Calculated properties

| Formula | Space group | Theory | Remark | Highest zone-center phonon [cm-1] |
|---|---|---|---|---|
| Li2ZrMoO6 | R-3 | MACE-MPA-0 (machine-learned potential) | without LO-TO splitting | 843 |
| Cd1 Hg1 Te3 Zn1 | P3m1 | MACE-MPA-0 (machine-learned potential) | without LO-TO splitting | 163 |
| TiNbRu4Al2 | R-3m | DFT-PBE | without LO-TO splitting | 310 |
| Si4 V1 W1 | C2/m | PET-OMAD-S (machine-learned potential) | without LO-TO splitting | 424 |